First-principles data

crystal & space group & system & theory & remark & substitution energy [eV] \\
\hline
TaMoSe4 & P-6m2 & Bi substituting for Mo, 1 in 4 & PET-OMat-S (machine-learned potential) & doubtful: it includes the strain energy of another functional's geometry & 4.06 \\